Computed values

the Al-Ca compound Al2Ca [Fd-3m] (0.2 at.% excess Ca) was studied in PBEsol + dilute-defect thermodynamics (remark: the same calculation in r2SCAN missed its lab check on diffusion in compounds; a lower path may exist), where its effective activation energy for diffusion via the Ca interstitial at 300 °C (formation + migration) equals 3.61 eV.